- reaction Mo(PhEt)2* → Mo(PhEt)* + PhEt* on Mo(321) precovered with 9.0 NH per nm², 1.67 nm² cell, PhEt: ethylbenzene: optB88-vdW//rev-vdW-DF2 (remark: the same calculation in rev-vdW-DF2 missed its lab check on clean surfaces' barriers; the saddle has no imaginary mode on a rigid slab; the layer rearranges into a higher form than its reference, and a lower one may exist; the search may have missed a lower arrangement of the layer; getting through the layer probably has a higher barrier; it binds differently on the clean surface) energy of the transition state less that on the clean surface, both relative to the gas 4.72 eV
- reaction Ir(cod)(Cp)* → Ir(cyclo[CCHCHCHCH])(cod)* + H* on Ir(111) precovered with 5.6 CO per nm², 1.61 nm² cell, cod: 1,5-cyclooctadiene: RPBE//rev-vdW-DF2 (remark: the barrier may be too low, as DFT didn't follow the whole path) energy of the transition state less that on the clean surface, both relative to the gas 0.80 eV
- surface reaction Si2H6* → SiH3SiH2* + H* on the (111) face of NiSi with mixed Ni–Si termination and 1.9 preadsorbed OCH(CH3)CH2N(CH3)2 per nm², 1.54 nm² cell, dmap: 1-dimethylamino-2-propoxide: RPBE//rev-vdW-DF2 (remark: the layer has a lower arrangement that the search missed; the surface itself rearranges; the clean surface's cell may differ in width; the clean surface's value is doubtful) energy of the transition state less that on the clean surface, both relative to the gas 0.23 eV
- reaction RhCp(CO)2* + O* → RhCp(CO)* + CO2* on Rh(211) precovered with 7.9 O per nm², lateral cell area: 1.78 nm²: RPBE//rev-vdW-DF2 (remark: the layer rearranges into a higher form than its reference, and a lower one may exist; the clean surface's value is doubtful; the barrier may be too low, as DFT didn't follow the whole path; the clean surface was searched harder than the layer; the clean surface's cell may differ in width) energy of the transition state less that on the clean surface, both relative to the gas 3.37 eV
- the reaction SiH3Cl* → SiH2Cl* + H* on Co/Si-terminated CoSi(100) precovered with 3.2 Me-amd per nm², 1.56 nm² cell, Me-amd: N,N'-dimethylacetamidinate: rev-vdW-DF2 (remark: this method missed its lab check on clean surfaces' barriers; the layer has a lower arrangement that the search missed; the surface itself rearranges; the layer rearranges into a higher form than its reference, and a lower one may exist; the clean surface's cell may differ in width) energy of the transition state less that on the clean surface, both relative to the gas 0.88 eV
- SiH2I2* → SiHI2* + H* elementary reaction on Si-terminated PtSi ((011) facet, axes b < a < c) with an Si precoverage of 15.8 per nm², lateral cell area: 1.58 nm²: RPBE//rev-vdW-DF2 (remark: the search may have missed a lower arrangement of the layer; it binds differently on the clean surface) energy of the transition state less that on the clean surface, both relative to the gas 0.07 eV
- reaction Ru(Me-amd)2(CO)2* → Ru(CH3NC(CH3)NCH2)(Me-amd)(CO)2* + H* on Ru(0001) precovered with 1.9 Me-amd per nm², 1.59 nm² cell, Me-amd: N,N'-dimethylacetamidinate: RPBE//rev-vdW-DF2 (remark: the clean surface was searched harder than the layer) energy of the transition state less that on the clean surface, both relative to the gas 2.59 eV
- AlH(CH3)2* → Al(CH3)2* + H* on the Al-terminated Al3Ta(110) surface with 8.6 CH3/nm² preadsorbed, lateral cell area: 1.4 nm²: rev-vdW-DF2 (remark: this method missed its lab check on clean surfaces' barriers; the layer has a lower arrangement that the search missed; the layer rearranges into a higher form than its reference, and a lower one may exist; it binds differently on the clean surface) energy of the transition state less that on the clean surface, both relative to the gas 2.19 eV
- reaction MoH2Cp2* → MoH2(Cp)* + (Cp)* on Si-terminated tetragonal MoSi2(112) precovered with 19.4 Mo per nm², lateral cell area: 1.65 nm²: RPBE//rev-vdW-DF2 (remark: the surface itself rearranges; the clean surface's value is doubtful; DFT didn't follow the whole path) energy of the transition state less that on the clean surface, both relative to the gas -2.68 eV
- Al(CH3)2Cl* → Al(CH3)2* + Cl* step on Al/Ni-terminated NiAl(110) carrying 1.2 preadsorbed N,N'-diisopropylacetamidinate (iPr-amd) ligands per nm², 1.64 nm² cell, iPr-amd: N,N'-diisopropylacetamidinate: rev-vdW-DF2 (remark: this method missed its lab check on clean surfaces' barriers; the clean surface's cell may differ in width) energy of the transition state less that on the clean surface, both relative to the gas 0.42 eV
- adsorbed SiH4 reacting with adsorbed F to give adsorbed SiH3 plus adsorbed HF on the Si-terminated (10-12) surface of NbSi2 precovered with 16.3 F per nm², lateral cell area: 1.53 nm²: RPBE//rev-vdW-DF2 (remark: the layer has a lower arrangement that the search missed; the surface itself rearranges; the layer rearranges into a higher form than its reference, and a lower one may exist; may include a further rebuilding of the surface; only an estimate, as no saddle converged; it binds differently on the clean surface) energy of the transition state less that on the clean surface, both relative to the gas 2.08 eV
- reaction Ru(tmm)(CO)3* → Ru(tmm)(CO)2* + CO* on Al-terminated RuAl(100) precovered with 5.0 C2H5 per nm², 1.61 nm² cell, tmm: trimethylenemethane: optB88-vdW//rev-vdW-DF2 (remark: the same calculation in rev-vdW-DF2 missed its lab check on clean surfaces' barriers; DFT didn't follow the whole path; it binds differently on the clean surface) energy of the transition state less that on the clean surface, both relative to the gas 2.80 eV
- HCl dissociation (HCl* → Cl* + H*) on Al/Rh-terminated RhAl(110) carrying 8.9 preadsorbed O per square nanometre, lateral cell area: 1.01 nm²: RPBE//rev-vdW-DF2 (remark: the saddle has no imaginary mode on a rigid slab; the surface itself rearranges; may include a further rebuilding of the surface; the clean surface's value is doubtful) energy of the transition state less that on the clean surface, both relative to the gas -0.09 eV
- reaction Al(CH3)2Cl* → Al(CH3)2* + Cl* on Al-terminated θ-CuAl2(001) precovered with 3.8 (Cp) per nm², lateral cell area: 1.83 nm²: RPBE//rev-vdW-DF2 (remark: the barrier may be far too high, as the path may not begin at the reactant's lowest pose; the surface itself rearranges; the layer rearranges into a higher form than its reference, and a lower one may exist; the search may have missed a lower arrangement of the layer; only an estimate, as no saddle converged; it binds differently on the clean surface; the clean surface's cell may differ in width) energy of the transition state less that on the clean surface, both relative to the gas 1.21 eV
- reaction TiCpCl3* → Ti(cyclo[CCHCHCHCH])Cl3* + H* on Al-terminated Al3Ti(110) precovered with 8.6 Cl per nm², lateral cell area: 1.4 nm²: optB88-vdW//rev-vdW-DF2 (remark: the same calculation in rev-vdW-DF2 missed its lab check on clean surfaces' barriers; the surface itself rearranges; the layer rearranges into a higher form than its reference, and a lower one may exist; may include a further rebuilding of the surface; the layer is metastable; it binds differently on the clean surface) energy of the transition state less that on the clean surface, both relative to the gas 1.33 eV
- the reaction SiH2Cl2* → SiH2Cl* + Cl* on Si-terminated TaSi2(10-12) precovered with 3.9 N(CH3)2 per nm², 1.53 nm² cell: r2SCAN+rVV10//rev-vdW-DF2 (remark: the same calculation in rev-vdW-DF2 missed its lab check on clean surfaces' barriers; the layer rearranges into a higher form than its reference, and a lower one may exist; it binds differently on the clean surface; further bonds break past the saddle) energy of the transition state less that on the clean surface, both relative to the gas 1.25 eV
- reaction Si2Cl6* → 2 SiCl3* on Si-terminated Mo3Si(110) precovered with 3.0 CO per nm², lateral cell area: 1.35 nm²: r2SCAN+rVV10//rev-vdW-DF2 (remark: the same calculation in rev-vdW-DF2 missed its lab check on clean surfaces' barriers; DFT didn't follow the whole path; it binds differently on the clean surface; the clean surface's value is doubtful) energy of the transition state less that on the clean surface, both relative to the gas 0.41 eV
- the reaction Co(tmeda)Cl2* → CoCl2* + tmeda* on Si-terminated CoSi2(111) precovered with 2.7 N(CH3)2 per nm², 1.49 nm² cell, tmeda: tetramethylethylenediamine: rev-vdW-DF2 (remark: this method missed its lab check on clean surfaces' barriers; the clean surface was searched harder than the layer; DFT didn't follow the whole path; it binds differently on the clean surface; further bonds break past the saddle) energy of the transition state less that on the clean surface, both relative to the gas 0.70 eV
- reaction Sc(acac)3* → Sc(CH3C(O)CHC(CH2)O)(acac)2* + H* on Al/Sc-terminated Al3Sc(111) precovered with 1.5 acac per nm², 2.03 nm² cell, acac: acetylacetonate: r2SCAN+rVV10//rev-vdW-DF2 (remark: the same calculation in rev-vdW-DF2 missed its lab check on clean surfaces' barriers; the barrier may be too high, as the path starts above the reactants' lowest state; the layer rearranges into a higher form than its reference, and a lower one may exist; it binds differently on the clean surface) energy of the transition state less that on the clean surface, both relative to the gas 1.11 eV
- reaction IrCl(CO)3* → Ir(CO)3* + Cl* on Si-terminated IrSi(011) (axes b < a < c) precovered with 7.6 Cl per nm², lateral cell area: 1.57 nm²: RPBE//rev-vdW-DF2 (remark: the barrier may be far too high, as the path may not begin at the reactant's lowest pose; the layer rearranges into a higher form than its reference, and a lower one may exist; it binds differently on the clean surface) energy of the transition state less that on the clean surface, both relative to the gas 4.06 eV
- reaction Ni(CH2CHCH2)2* → Ni(CH2CHCH2)* + CH2CHCH2* on Ni-terminated δ-Ni2Si(100) (axes b < a < c) precovered with 7.6 H per nm², lateral cell area: 1.05 nm²: rev-vdW-DF2 (remark: this method missed its lab check on clean surfaces' barriers; it binds differently on the clean surface) energy of the transition state less that on the clean surface, both relative to the gas 0.37 eV
- reaction Ti(N(CH3)2)3(Cp)* → Ti(N(CH3)2)2(Cp)* + N(CH3)2* on Si-terminated C54-TiSi2(111) precovered with 13.2 H per nm², lateral cell area: 1.82 nm²: RPBE//rev-vdW-DF2 (remark: the surface itself rearranges; counts from the reactant's rearranged layer; the top may be too high, as its layer is in a higher form than the reactant's; the search may have missed a lower arrangement of the layer; may include a further rebuilding of the surface; it binds differently on the clean surface) energy of the transition state less that on the clean surface, both relative to the gas 0.80 eV